formula  space group  theory  p-type doping limit above the valence-band top [eV]  n-type doping limit below the conduction-band bottom [eV]
CsMg4As3  P4/mmm  the study of doping limits (r2SCAN, against HSE06's band edges)  -0.11  -0.45